Calculated properties

We ran r2SCAN+rVV10 shifted to the HSE06 gap on C$_{2}$H$_{6}$BiN$_{9}$OS (P$\bar{1}$) and found that its photon energy hν at the 1 per micron onset of direct absorption is 3.88 eV, its theoretical excess of the optical onset over the energy gap is 0.15 eV, its photon energy hν at the 10 per micron onset of direct absorption is 4.24 eV, its coefficient of direct absorption for 589 nm light is 0.00 per μm and its η$_{max}$ of an ideal 0.5 μm thick solar cell (direct transitions only) is 0.1 %.
We ran DFT-r2SCAN on CuZnGa intermetallic (Pnma) and found that its unscreened free-electron (Drude) plasma energy is 7.35 eV, its lowest bare plasma energy over all polarisations is 6.68 eV, its lowest volume plasmon energy E$_{p}$ is 13.92 eV, its plasmonic figure of merit −ε′/ε″ at 633 nm is 0.76, its opaque-surface solar absorptance α$_{sol}$ is 26 % and its visible light transmission (VLT) through a 10 nm film is 22 %.
We ran DFT-r2SCAN on barium strontium chromium oxide (BaSrCr$_{2}$O$_{8}$) (R$\bar{3}$) and found that its elastic stiffness constant C$_{11}$ is 76.1 GPa, its elastic stiffness constant C$_{12}$ is 40.9 GPa, its elastic stiffness constant C$_{13}$ is 38.8 GPa, its elastic stiffness constant C$_{33}$ is 50.8 GPa, its elastic stiffness constant C$_{44}$ is 32.2 GPa and its elastic stiffness constant C$_{14}$ is 10.0 GPa.
When tungsten manganese boride (WMnB) (Pnma) is calculated with DFT-r2SCAN, the heat of formation is -0.35 eV/atom.
When La8Sb3Te4Se (R-3m) is calculated with r2SCAN+rVV10, the NN La–Se separation is 3.13 Å, the NN La–Sb separation is 3.19 Å and the NN La–Te separation is 3.26 Å.
When YNi2GaSi (P4/nmm) is calculated with DFT-r2SCAN, the compression modulus is 137 GPa.
We ran DFT-r2SCAN on Zr$_{2}$V$_{4}$Si$_{3}$C$_{3}$ (C2/c) and found that its electron occupation of the 4d subshell per zirconium atom is 3.1, its band center ε_4d − E$_{F}$ of occupied Zr states is -3.21 eV, its electron occupation of the 3d subshell per vanadium atom is 3.9, its band center ε_3d − E$_{F}$ of occupied V states is -2.73 eV, its electron occupation of the 3p subshell per silicon atom is 2.9 and its electron occupation of the 2p subshell per carbon atom is 3.2.
We ran DFT-r2SCAN on TiNb5Sn2 (P-4m2) and found that its d$_{NN}$(Nb–Nb) is 2.59 Å, its NN Ti–Nb separation is 2.67 Å and its NN Ti–Sn separation is 2.94 Å.
We ran DFT-r2SCAN on Mg$_{3}$Ni$_{9}$GeC$_{2}$ (P$\bar{3}$m1) and found that its imaginary dielectric function ε$_{2}$ (interband only) at 3 eV is 8.1 and its imaginary dielectric function ε$_{2}$ (interband only) at 5 eV is 5.6.
When MgZrPd6 (P4/mmm) is calculated with DFT-r2SCAN, the heat of formation is -0.68 eV/atom.
We ran r2SCAN+rVV10 on CdSnAsP (R3m) and found that its elastic stiffness constant C$_{11}$ is 102 GPa, its elastic stiffness constant C$_{12}$ is 50.4 GPa, its elastic stiffness constant C$_{13}$ is 30.0 GPa, its elastic stiffness constant C$_{33}$ is 96.8 GPa, its elastic stiffness constant C$_{44}$ is 18.0 GPa and its elastic stiffness constant C$_{14}$ is -6.1 GPa.
We ran DFT-r2SCAN on scandium magnesium germanide (ScMgGe) (P$\bar{6}$2m) and found that its spectral reflectance R(λ) at 450 nm is 54 %, its spectral reflectance R(λ) at 550 nm is 51 %, its spectral reflectance R(λ) at 633 nm is 49 % and its spectral reflectance R(λ) at 650 nm is 48 %.
When Ca$_{2}$Rh$_{5}$GeSi$_{2}$ (P4/mbm) is calculated with DFT-r2SCAN, the Ca 3d partial density of states at the Fermi level per eV per Ca atom is 0.066, the Rh 4d partial density of states at the Fermi level per eV per Rh atom is 0.28, the Ge 4s partial density of states at the Fermi level per eV per Ge atom is 0.068, the Ge 4p partial density of states at the Fermi level per eV per Ge atom is 0.27 and the Si 3p partial density of states at the Fermi level per eV per Si atom is 0.098.
When RbNiPS$_{4}$ (I4/mcm) is calculated with r2SCAN+rVV10, the mean energy of the filled sulfur 3p states measured from the valence band edge is -3.39 eV.
We ran DFT-r2SCAN on Sr$_{2}$Pd$_{4}$InGa$_{3}$ intermetallic (P$\bar{4}$m2) and found that its DOS at E$_{F}$ is 0.50 per eV per atom.
When hafnium copper germanide (Hf$_{3}$Cu$_{4}$Ge$_{2}$) (P$\bar{6}$2m) is calculated with DFT-r2SCAN, the compression modulus is 155 GPa.
We ran r2SCAN+rVV10 on Rb4PuO4 (C2/m) and found that its magnetic moment is 0.00 μ_B/atom.
We ran r2SCAN+U+rVV10 on K$_{3}$Mn$_{2}$GeCl$_{9}$ (P$\bar{3}$m1) and found that its ab-plane effective electron mass is 0.54 m_0 and its m$_{e}$* along c is 1.0 m_0.
We ran r2SCAN+rVV10 on beta-GeS2 (P21/c) and found that its effective mass of holes in the a direction is 1.4 m_0, its m$_{h}$* along b is 4.0 m_0 and its m$_{h}$* along c is 16 m_0.
We ran DFT-r2SCAN on the 237Np Mössbauer spectrum of NaIn2NpBr6 (R3) and found that its Np Mössbauer shift δ (w.r.t. NpAl$_{2}$) is 29 mm/s.
We ran DFT-r2SCAN on CaYPd$_{2}$In$_{4}$ intermetallic (Amm2) and found that its electron occupation of the 5p subshell per indium atom is 2.3 and its band center ε_5p − E$_{F}$ of occupied In states is -2.71 eV.
When Sr$_{3}$O(OH)$_{4}$ (P$\bar{3}$m1) is calculated with r2SCAN+rVV10, the average Bader volume per Sr atom is 17.3 Å3, the average Bader volume per O atom is 19.5 Å3 and the average Bader volume per H atom is 3.1 Å3.
We ran DFT-r2SCAN on CaRh$_{3}$GeSi (P$\bar{6}$m2) and found that its imaginary dielectric function ε$_{2}$ (interband only) at 0.5 eV is 46, its imaginary dielectric function ε$_{2}$ (interband only) at 0.75 eV is 16, its imaginary dielectric function ε$_{2}$ (interband only) at 1 eV is 20, its imaginary dielectric function ε$_{2}$ (interband only) at 1.25 eV is 23, its imaginary dielectric function ε$_{2}$ (interband only) at 1.5 eV is 22 and its imaginary dielectric function ε$_{2}$ (interband only) at 2 eV is 17.
When sodium barium neptunium oxide (Na$_{2}$BaNp$_{2}$O$_{7}$) (I4/mmm) is calculated with r2SCAN+U, the absolute value of the spin moment μ$_{S}$ at the Np site (SOC included) is 1.64 Bohr magnetons.